| Compound | System | Functional | Remark | Charge state stable throughout the band gap of GaN [e] |
|---|---|---|---|---|
| S substituted for the threefold-coordinated N of a dangling bond backed by three Ga, near the Al₂O₃/GaN(0001) interface | 1.2 Å into the GaN from interface 2, the N face, (000-1), of GaN against Al2O3 | HISS | one site in one model; shallow levels aren't counted | 0.00 |
| oxygen vacancy near the Al₂SiO₅/GaN(0001) interface | 1.5 Å into the amorphous Al2SiO5 from interface 2, the N face, (000-1), of GaN against Al2SiO5, at a site bonded to 2 Al + 1 Si | r²SCAN | one site in one model; shallow levels aren't counted; the defect moves or rebonds away from this site; its rebonding leaves an atom further out short of a bond; a lower structure may be missing | 2 |